Simulation summary

## antimony sulfide bromide (P3m1)
rev-vdW-DF2 results
lowest optical phonon at the zone centre (negative if imaginary): 77.57 cm⁻¹
mean lattice thermal conductivity at 300 K: 2.030 W/(m K)
lattice thermal conductivity across the c axis at 300 K: 2.640 W/(m K)
lattice thermal conductivity along the c axis at 300 K: 0.810 W/(m K)
mean lattice thermal conductivity at 300 K with a single isotope of each element: 2.036 W/(m K)

## YInSe2 (R3m)
rVV10 results
lowest optical phonon at the zone centre (negative if imaginary): 45.82 cm⁻¹

## TiIr (Cmmm), +0.75% biaxial strain in the (001) plane
MACE-MPA-0 (machine-learned potential) results
lowest optical phonon at the zone centre (negative if imaginary): 79.75 cm⁻¹

## RuNiCu (P4mm)
DFT (PBEsol) results
lowest optical phonon at the zone centre (negative if imaginary): 87.65 cm⁻¹

## SnBr2 (C2/m), at 4 GPa
rVV10 results
lowest optical phonon at the zone centre (negative if imaginary): 36.98 cm⁻¹

## Ca2LaCu (P4mm)
hybrid DFT (HSE06) results
lowest optical phonon at the zone centre (negative if imaginary): 71.13 cm⁻¹

## Rb2TlInO4 (P2/m), (010) biaxial strain, ε = -1%
DFT (r2SCAN) results
lowest optical phonon at the zone centre (negative if imaginary): 76.46 cm⁻¹
mean electronic relative permittivity: 4.204
long-wavelength refractive index (mean over directions): 2.050

## 1T-niobium(IV) selenide, pressurized to 4 GPa
DFT-LDA results
lowest optical phonon at the zone centre (negative if imaginary): 161.2 cm⁻¹

## β-lead(IV) oxide
DFT (r2SCAN) results
lowest optical phonon at the zone centre (negative if imaginary): 45.56 cm⁻¹

## K2CdSnS4 (C2)
SevenNet-l3i5 (machine-learned potential) results
lowest optical phonon at the zone centre (negative if imaginary): 55.06 cm⁻¹

## ilmenite cadmium metastannate (R-3), uniaxially strained by +1.5% along [11-20]
DFT (PBEsol) results
lowest optical phonon at the zone centre (negative if imaginary): 101.8 cm⁻¹

## ordered Sn0.5Ge0.5 (P-3m1)
DFT (PBEsol) results
lowest optical phonon at the zone centre (negative if imaginary): 32.86 cm⁻¹
resistivity from phonons at 300 K (in the basal plane): 51.58 μΩ cm
resistivity from phonons at 300 K (along c): 137.6 μΩ cm
electron-phonon coupling constant λ: 0.449
electrons' mean free path at 300 K: 7.261 nm

## Rb2NaP (P63/mmc), (0001) biaxial strain, ε = +1.5%
DFT (PBEsol) results
lowest optical phonon at the zone centre (negative if imaginary): 53.08 cm⁻¹

## NbRuCu4 (F-43m)
SevenNet-0 (machine-learned potential) results
lowest optical phonon at the zone centre (negative if imaginary): 68.04 cm⁻¹

## BiAsSe3 (R3m), pressurized to 3 GPa
MACE-MPA-0+D3(BJ) (machine-learned potential) results
lowest optical phonon at the zone centre (negative if imaginary): 62.01 cm⁻¹

## NbMnFe (Imma)
DFT (r2SCAN) results
lowest optical phonon at the zone centre (negative if imaginary): 69.32 cm⁻¹

## Mg2Zn3S4Se (I-4m2)
PET-MAD-S 1.6 (machine-learned potential) results
lowest optical phonon at the zone centre (negative if imaginary): 59.99 cm⁻¹
mean lattice thermal conductivity at 300 K: 14.51 W/(m K)
lattice thermal conductivity across the c axis at 300 K: 17.21 W/(m K)
mean lattice thermal conductivity at 300 K with a single isotope of each element: 15.32 W/(m K)

## cubic rhenium(VI) oxide (Pm-3m), pressurized to 12 GPa
hybrid DFT (HSE06) results
lowest optical phonon at the zone centre (negative if imaginary): 390.0 cm⁻¹

## TiSnS4 (I-4)
PET-OMat-S (machine-learned potential) results
lowest optical phonon at the zone centre (negative if imaginary): 70.00 cm⁻¹
mean lattice thermal conductivity at 300 K: 1.820 W/(m K)
lattice thermal conductivity across the c axis at 300 K: 1.680 W/(m K)
lattice thermal conductivity along the c axis at 300 K: 2.101 W/(m K)
mean lattice thermal conductivity at 300 K with a single isotope of each element: 1.830 W/(m K)

## InSeF (C2/m)
HSE06+D3(BJ) results
lowest optical phonon at the zone centre (negative if imaginary): 65.24 cm⁻¹

## ThTeF2 (Pmmn), uniaxially strained by -1.6% along [001]
DFT (PBEsol) results
lowest optical phonon at the zone centre (negative if imaginary): 65.38 cm⁻¹

## Cd3SSeTe (Imm2)
Stillinger-Weber (force field) results
lowest optical phonon at the zone centre (negative if imaginary): 74.23 cm⁻¹

## CuCd2GaSe4 (I-4)
DFT (PBEsol) results
lowest optical phonon at the zone centre (negative if imaginary): 46.40 cm⁻¹

## Cu2SiTe3 (Imm2)
DFT (r2SCAN) results
lowest optical phonon at the zone centre (negative if imaginary): 48.48 cm⁻¹
mean lattice thermal conductivity at 300 K: 8.943 W/(m K)
mean lattice thermal conductivity at 300 K with a single isotope of each element: 9.169 W/(m K)